Calculated properties

r2SCAN meta-GGA predicts that Au₆CrPd₂ [C2/m, no. 12] (remark: doubtful: it includes the strain energy of another functional's geometry) has a heat of formation of -0.1 eV per atom.